{"compound": "film of Au(111) [Fm-3m] on NdAlO3(11-20) [R-3c]", "method": "r²SCAN+rVV10", "remark": "this method failed a lab check: work of separation", "work of separation W_sep [J/m2]": 0.825}
{"compound": "film of Cu(111) [Fm-3m] on LaZn5(0001) [P6/mmm]", "method": "r²SCAN+rVV10", "work of separation W_sep [J/m2]": 3.00, "shortest nearest-neighbour distance across the interface [Å]": 2.31, "contact potential difference Φ(Cu) − Φ(LaZn5) [eV]": 0.111}
{"compound": "film of Zr3Al3C5(0001) [P63/mmc] on SrZnO2(001) [Pnma]", "method": "r²SCAN+rVV10", "remark": "this method failed a lab check: work of separation", "work of separation W_sep [J/m2]": 2.74}
{"compound": "film of Mg2GeO4(111) [Fd-3m] on Mg3Nb6O11(0001) [P-3m1]", "method": "r²SCAN+rVV10", "work of separation W_sep [J/m2]": 3.26, "shortest nearest-neighbour distance across the interface [Å]": 1.92, "interface dipole (ID) [eV]": -0.190}
{"compound": "film of Cs2PtC2(10-10) [P-3m1] on CeO2(110) [Fm-3m]", "method": "r²SCAN+rVV10", "work of separation W_sep [J/m2]": 0.569, "shortest nearest-neighbour distance across the interface [Å]": 2.79, "interface dipole (ID) [eV]": -1.37}
{"compound": "P63/mmc Zn(10-10) on I4/mcm KInTe2(110)", "method": "r²SCAN+rVV10", "remark": "this method failed a lab check: work of separation", "work of separation W_sep [J/m2]": 0.313}
{"compound": "film of In(101) [I4/mmm] on VH2(110) [Fm-3m], coincidence cell 3", "method": "r²SCAN+rVV10", "work of separation W_sep [J/m2]": 1.55, "shortest nearest-neighbour distance across the interface [Å]": 2.25, "contact potential difference Φ(In) − Φ(VH2) [eV]": 0.0765}
{"compound": "film of HfN(100) [Fm-3m] on RuGa2(010) [Fddd]", "method": "r²SCAN+rVV10", "remark": "this method failed a lab check: work of separation", "work of separation W_sep [J/m2]": 2.62}
{"compound": "CoAl(110) in contact with β-gallia-type Al2O3(100)", "method": "r²SCAN+rVV10", "remark": "this method failed a lab check: a work of adhesion's change between two substrates", "work of separation W_sep [J/m2]": 0.470, "work of adhesion (limited to the metal's work of cohesion) [J/m2]": 0.472, "Young's contact angle [deg]": 145}
{"compound": "film of Mo3Te4(10-11) [R-3] on Au(111) [Fm-3m], coincidence cell 2", "method": "r²SCAN+rVV10", "work of separation W_sep [J/m2]": 1.07, "shortest nearest-neighbour distance across the interface [Å]": 2.70, "contact potential difference Φ(Mo3Te4) − Φ(Au) [eV]": -0.284}
{"compound": "F-43m ZnSe(110) on Fm-3m LiBr(100)", "method": "r²SCAN+rVV10", "work of separation W_sep [J/m2]": 0.309, "shortest nearest-neighbour distance across the interface [Å]": 2.64, "interface dipole (ID) [eV]": 0.395}
{"compound": "film of NaLuS2(0001) [R-3m] on YF3(101) [Pnma]", "method": "r²SCAN+rVV10", "work of separation W_sep [J/m2]": 0.476, "shortest nearest-neighbour distance across the interface [Å]": 2.28, "interface dipole (ID) [eV]": -1.17}
{"compound": "P63/mmc Ti2AlN(0001) on I4/mmm La2O2Te(101)", "method": "r²SCAN+rVV10", "remark": "this method failed a lab check: work of separation", "work of separation W_sep [J/m2]": 1.28}
{"compound": "film of Rh(111) [Fm-3m] on MoSi2(001) [I4/mmm]", "method": "r²SCAN+rVV10", "work of separation W_sep [J/m2]": 5.12, "shortest nearest-neighbour distance across the interface [Å]": 2.27, "contact potential difference Φ(Rh) − Φ(MoSi2) [eV]": 0.636}
{"compound": "film of PtTe(0001) [R-3m] on SrS2(112) [I4/mcm]", "method": "r²SCAN+rVV10", "remark": "this method failed a lab check: work of separation", "work of separation W_sep [J/m2]": 0.488}
{"compound": "film of La2O2Te(103) [I4/mmm] on Pr2O2Te(103) [I4/mmm]", "method": "r²SCAN+rVV10", "work of separation W_sep [J/m2]": 1.74, "shortest nearest-neighbour distance across the interface [Å]": 2.36, "interface dipole (ID) [eV]": -0.178}